Computed values

formula & symmetry & case & functional & total energy per atom referenced to zero strain [meV/atom] & shear stress σ$_s$ [GPa] \\
\hline
TaNbO$_5$ & Cm & shear strain of +6.75% between the [100] and [010] directions & PBE & 4.769 & 1.585 \\